InP (indium phosphide), (Si_In + V_P) complex, charge +1, spin 1/2, about Cs symmetry, nucleus: P with 4 In at 2.54 to 2.59 Å, 6.62 Å from the atom with the most spin, mean of 2 alike by HSE06 (remark: the isotropic part lacks core polarization) -> isotropic component of the phosphorus-31 hyperfine tensor 47.7 MHz, b(³¹P) (A∥ = a + 2b) 5.45 MHz
GaP (gallium phosphide), Pt_Ga center, charge +1, spin 1, about Cs symmetry, nucleus: P with 1 Pt at 2.34 Å and 3 Ga at 2.38 to 2.39 Å, 2.34 Å from the atom with the most spin by DD-PBE0 on HSE06 geometries (remark: the ground state is unsure; the isotropic part lacks core polarization) -> isotropic component of the phosphorus-31 hyperfine tensor 97.4 MHz, b(³¹P) (A∥ = a + 2b) 37.8 MHz
HfSiO4 (I41/amd), (B_Si + P_Si) complex, charge +1, spin 1/2, about Cs symmetry, nucleus: P with 4 O at 1.54 Å, part of the defect, 5.03 Å from the atom with the most spin by DD-PBE0 on HSE06 geometries (remark: the isotropic part lacks core polarization) -> isotropic component of the phosphorus-31 hyperfine tensor -0.04 MHz, b(³¹P) (A∥ = a + 2b) 0.25 MHz
zinc blende Si0.5Ge0.5, (P_Ge + O_i) complex, an ordered alloy, charge 0, spin 1/2, about Cs symmetry, nucleus: P with 1 O at 1.59 Å and 3 Si at 2.31 to 2.32 Å, part of the defect and with the most spin by PBEsol on HSE06 geometries (remark: this charge is never the stable one; probably depends on the cell's size; sensitive to the k-mesh; the isotropic part lacks core polarization; in a test radical the isotropic part was over 25% off the all-electron value) -> isotropic component of the phosphorus-31 hyperfine tensor 289 MHz, b(³¹P) (A∥ = a + 2b) 19.2 MHz